Simulation summary

Within r2SCAN, SrSn4S5 in Immm is found to have a density of 4.739 g/cm^3, a nearest-neighbor distance averaged over all atoms of 2.912 Å, a lattice parameter a of 4.154 Å, a b lattice parameter of 5.867 Å, a lattice parameter c of 20.78 Å and an average distance between S and its 6 nearest neighbours of 2.937 Å. Au5Fe in Cmmm, no. 65 was studied in r2SCAN, where its density equals 17.05 g/cm^3, its nearest-neighbor distance averaged over all atoms equals 2.824 Å, its lattice parameter a equals 4.114 Å, its b lattice parameter equals 12.44 Å, its lattice parameter c equals 3.959 Å and its avg. NN distance at the Fe site (12 neighbors) equals 2.853 Å.